{"formula": "PdCrO4", "sg": "I41md", "case": "(100) surface, 9.5 Å film", "xc": "HISS", "ionization potential [eV]": 8.19}
{"formula": "Ti2Te3", "sg": "C2/m", "case": "(100) surface, 6.0 Å film", "xc": "HISS", "remark": "doubtful: it includes the strain energy of another functional's geometry", "surface energy [J/m²]": 0.03}
{"formula": "Fr₂Te₃", "sg": "Cc", "case": "As(Te) (5-fold site), site fraction 1/18", "xc": "HSE06 hybrid DFT", "remark": "doubtful", "calculated widest gap near the Fermi level [eV]": 0.901, "calculated gap between filled and empty levels [eV]": 0.901}
{"formula": "CrMo₂WN₄", "sg": "P-6m2", "xc": "optB88-vdW+U", "density of states within about 0.4 eV of the Fermi level [states/eV per atom]": 0.532}
{"formula": "Pt₃IrZr₂Si₄", "sg": "P-4m2", "case": "neutral Siᵢ, supercell size: 40 atoms", "xc": "DFT (PBEsol)", "density of states within about 0.4 eV of the Fermi level [states/eV per atom]": 0.302}
{"formula": "Zr₆HfN₇", "sg": "I4/mmm", "case": "O(N) (site 2 of 4), dopant: O, 14.3%", "xc": "r2SCAN+SOC", "density of states within about 0.4 eV of the Fermi level [states/eV per atom]": 0.339}
{"formula": "BaSr3Sn2O8", "sg": "Amm2", "xc": "r2SCAN meta-GGA", "mean electron effective mass [electron masses]": 0.37}
{"formula": "hexagonal Hg₂NBr", "case": "Te(Br) (6-fold site), site fraction 1/8", "xc": "WC", "calculated widest gap near the Fermi level [eV]": 0.298, "calculated gap between filled and empty levels [eV]": 0.000}
{"formula": "ZnNa₂PH(100)", "sg": "P2₁/m", "case": "slab thickness = 6.0 Å", "xc": "HSE06 hybrid DFT", "electron affinity [eV]": 1.07}
{"formula": "MgB", "sg": "R-3m", "case": "neutral B interstitial, 52-atom cell", "xc": "v2-sregTM", "density of states within about 0.4 eV of the Fermi level [states/eV per atom]": 0.229}
{"formula": "Zn₆La₂Ge₃", "sg": "P-62m", "case": "Al(Zn) (7-fold site), site fraction 1/18", "xc": "r2SCAN+SOC", "remark": "doubtful: it includes the strain energy of another functional's geometry", "substitution energy [eV]": 0.28}
{"formula": "Ga₉Co₂Ba", "sg": "P6/mmm", "xc": "r2SCAN meta-GGA", "density of states within about 0.4 eV of the Fermi level [states/eV per atom]": 0.191}
{"formula": "In₂S₃(11-20)", "sg": "R-3c", "case": "slab thickness = 13.1 Å", "xc": "r2SCAN meta-GGA", "surface energy [J/m²]": 0.58}
{"formula": "Pt₃Mo", "sg": "P4/mmm", "case": "neutral Pt(Mo), supercell size: 36 atoms", "xc": "PBEsol+DMFT", "largest lasting moment of a d shell in the paramagnet [μB]": 0.144, "largest instantaneous moment of a d shell [μB]": 1.775}
{"formula": "Tl₂YRbCl₆", "sg": "R3", "xc": "HSE06 hybrid DFT", "calculated widest gap near the Fermi level [eV]": 5.431, "calculated gap between filled and empty levels [eV]": 5.431}
{"formula": "L12 Ir₃Ti(311)", "sg": "Pm-3m", "case": "slab thickness = 5.8 Å", "xc": "DFT (PBEsol)", "surface energy [J/m²]": 3.46}
{"formula": "Ni₆RhCo₅Zr₄", "sg": "Fmmm", "xc": "DFT (PBEsol)", "volume [Å³ per atom]": 12.8}
{"formula": "CaKAs(100)", "sg": "P4/nmm", "case": "slab thickness = 12.7 Å", "xc": "r2SCAN meta-GGA", "surface energy [J/m²]": 0.54}
{"formula": "LaSbP₂", "sg": "Cm", "case": "Sr(La), site fraction 1/9", "xc": "r2SCAN meta-GGA", "substitution energy [eV]": 1.48}
{"formula": "CuIr₈(100)", "sg": "I4/mmm", "case": "slab thickness = 8.1 Å", "xc": "HSE06 hybrid DFT", "density of states within about 0.2 eV of the Fermi level [states/eV per atom]": 0.847}
{"formula": "scheelite HfGeO₄", "case": "Y(Hf), site fraction 1/4", "xc": "r2SCAN meta-GGA", "calculated widest gap near the Fermi level [eV]": 4.859, "calculated gap between filled and empty levels [eV]": 0.000}
{"formula": "AgCl(110)", "sg": "P4₂/mnm", "case": "slab thickness = 22.5 Å", "xc": "rVV10", "remark": "doubtful: the cells may differ in a second way, such as a distortion that only some of them made, so their differences needn't come from the stated change", "calculated smallest direct gap [eV]": 0.991, "lab value": "bulk AgCl (phase not stated): smallest direct gap 5.46 eV (4.2 K, exciton peak plus binding energy, optical absorption)"}
{"formula": "VTiSc₂O₆", "sg": "R3", "case": "neutral v(V), supercell size: 40 atoms, reference: pure elements", "xc": "DFT (PBEsol)", "remark": "not the ground state", "formation energy [eV]": 1.21}
{"formula": "HgSn₂S₃(100)", "sg": "I4/mmm", "case": "slab thickness = 7.9 Å", "xc": "r2SCAN+SOC", "ionization potential [eV]": 5.07}
{"formula": "AgBC₄N₄", "sg": "P-43m", "case": "Al(C), site fraction 1/16", "xc": "r2SCAN meta-GGA", "remark": "doubtful", "calculated widest gap near the Fermi level [eV]": 1.634}
{"formula": "1T-SiTe₂", "xc": "r2SCAN+D3(BJ)", "lattice constant a [Å]": 3.778, "lattice constant c [Å]": 6.743}
{"formula": "CuTi₆Se₂", "sg": "P-62m", "xc": "SevenNet-0 (machine-learned potential)", "formation energy [eV per atom]": -0.57}
{"formula": "Ba2GaSn6", "sg": "Fm-3m", "xc": "r2SCAN+SOC", "density of states within about 0.4 eV of the Fermi level [states/eV per atom]": 0.456}
{"formula": "LiCu3MnSe4", "sg": "P-43m", "case": "neutral Cu vacancy, 36-atom cell", "xc": "HSE06 hybrid DFT", "net spin moment of the cell [μB]": 11, "largest spin moment on one atom [μB]": 4.072}
{"formula": "ordered Mg₀.₇₅Cd₀.₂₅O", "sg": "Pmn2₁", "case": "Cu(Cd), site fraction 1/4", "xc": "PET-OMat-S (machine-learned potential)", "substitution energy [eV]": 1.83}
{"formula": "CaAuAl", "sg": "P4/nmm", "case": "(100) surface, 6.4 Å film", "xc": "PET-OMAD-S (machine-learned potential)", "surface energy [J/m²]": 0.96}
{"formula": "Rb2CaBr4", "sg": "C2/m", "case": "Se substituting for Br (next to 2 Ca), 1 in 20", "xc": "DFT (PBEsol)", "substitution energy [eV]": 2.73}